DFT results

* Cl6PbRbSb [P312, trigonal], H_i (q = 0), 27-atom supercell, referenced to the pure elements: PBEsol formation energy E_f 1.31 eV
* Hf3S4SeTe [Cm, monoclinic], two-dimensional (2D) nanosheet, 1L: vdW-DF3-opt2 formation energy from the elements -1.44 eV/atom
* Al3Co2Nb [P4/mmm, tetragonal]: TM mean density of states in a window of roughly ±0.4 eV centred on EF 0.534 states/eV per atom
* HIOPb [C2/m, monoclinic], V_H (q = 0), 32-atom supercell, referenced to the pure elements: rVV10 formation energy E_f 2.33 eV
* BaMg2Ag4Zn [R-3m], Pt substituting for Ag (13-fold site), 1 in 16: r²SCAN+SOC mean density of states in a window of roughly ±0.4 eV centred on EF 0.403 states/eV per atom
* Ni2HfGe2 [P4/nmm], neutral Ni vacancy (5-fold site), 40-atom cell, from the pure elements: LDA (remark: doubtful: it includes the strain energy of another functional's geometry) formation energy E_f 1.40 eV
* Al4AsGa12N13P2 [P3m1, trigonal], far configuration: AM05 mean density of states in a window of roughly ±0.4 eV centred on EF 0.040 states/eV per atom
* Au3Ag2Sn3 [P63/mcm], (11-20) surface, 8.2 Å film: HISS (remark: doubtful: the cells may differ in a second way, such as a distortion that only some of them made, so their differences needn't come from the stated change) electron work function 4.63 eV
* YInGaN3 [P21]: LDA calculated min. direct gap 1.733 eV
* BaPd8Pt4 [C2/m, monoclinic], Pd_Pt (q = 0), 26-atom supercell, referenced to the pure elements: MS-B86bl (remark: doubtful: it includes the strain energy of another functional's geometry) formation energy E_f 0.26 eV
* NbCoGe [F-43m], (110) surface, 18.0 Å film: PBEsol E_vac − E_VBM 4.31 eV
* Al2Mg2Se5 [P-3m1, trigonal], In_Al, sublattice concentration 1/8: r²SCAN+D3(BJ) substitution energy E_sub 0.81 eV
* AuNi3O [Pm-3m, cubic], Cl_O, sublattice concentration 1/7: SOGGA mean density of states in a window of roughly ±0.4 eV centred on EF 1.382 states/eV per atom
* BaPtIrGe2 [I-4m2]: PBEsol mean density of states in a window of roughly ±0.4 eV centred on EF 0.443 states/eV per atom
* MnS2 (manganese disulphide) [Pm, monoclinic], H_i (q = 0), 24 atoms per supercell: HSE06 net spin magnetic moment per cell 1 Bohr magnetons, maximum local spin moment 3.334 Bohr magnetons
* CaCuRuSrZn6 [Cm, monoclinic]: PET-OMat-S (machine-learned potential) G_VRH 15.43 GPa, polycrystalline Young's modulus (Hill) 42.45 GPa, highest Γ-point phonon frequency of the simulation cell 290.6 cm-1, Poisson's ratio from the Hill-averaged bulk and shear moduli 0.376, longitudinal wave speed cL in a polycrystal 3.773 km/s, polycrystalline transverse sound velocity 1.682 km/s
* HfNi6Ge6 [P6/mmm]: PBEsol bulk elastic modulus 172 GPa
* In2Sc9Zr [P4/mmm, tetragonal]: PBEsol mean density of states in a window of roughly ±0.4 eV centred on EF 1.348 states/eV per atom
* β′-molybdic oxide, Mn_Mo (4-fold site), sublattice concentration 1/8: r2SCAN net spin magnetic moment per cell 1 Bohr magnetons, maximum local spin moment 0.910 Bohr magnetons
* AuC2SV4 [P-6m2, hexagonal], (11-20) surface, d_slab = 7.5 Å: PBEsol electron work function 4.37 eV
* Ni3Ti-type Pd3Zr, (10-11) surface, d_slab = 9.7 Å: WC (remark: doubtful: it includes the strain energy of another functional's geometry) surface energy 2.34 J m⁻²
* CaSc4Zn5 [P4/mmm, tetragonal]: mBEEF (remark: doubtful: it includes the strain energy of another functional's geometry) formation energy from the elements -0.37 eV/atom
* CGa2La2Ru2, film with its surfaces parallel to the (100) planes, film thickness ~13 Å, plane indexed on the ordered lattice, In replacing the outermost Ga atoms: HSE06 calculated electronic band gap 0.00 eV
* Cu2GeHgS3Te [Cm, monoclinic]: r2SCAN (remark: doubtful: the gap is so narrow that the bands may be inverted) mh* (harmonic average over directions) 0.782 mₑ
* Cu2GeMgSe4 [I-42m, tetragonal]: BEEF-vdW (remark: doubtful: it includes the strain energy of another functional's geometry) formation energy from the elements -0.48 eV/atom
* HfTiN [C2/m]: SevenNet-l3i5 (machine-learned potential) bulk elastic modulus 165 GPa
* BrHHfS [R3m, rhombohedral], two-dimensional (2D) nanosheet, 1L: PBEsol (remark: doubtful) E_vac − E_VBM 6.61 eV
* NbRu2Zr [Fm-3m, cubic], Ru_Nb (q = 0), 32 atoms per supercell: r2SCAN mean density of states in a window of roughly ±0.4 eV centred on EF 0.745 states/eV per atom
* Cu2O4SiZn [C2/m, monoclinic]: HSE06 effective mass of electrons 0.52 mₑ
* AlHRbSb [R3m, rhombohedral], (11-20) surface, d_slab = 4.4 Å: r²SCAN+SOC E_vac − E_VBM 3.73 eV
* CoTi2, film with its surfaces parallel to the (001) planes, around 10 Å thick, {100} surface in the parent cubic setting, substitutional Nb on the outermost Ti sites: HSE12s (remark: doubtful) electron work function 4.09 eV
* IrNi3Si4 [R3], Co substituting for Ni, 1 in 12: HISS mean density of states in a window of roughly ±0.4 eV centred on EF 0.171 states/eV per atom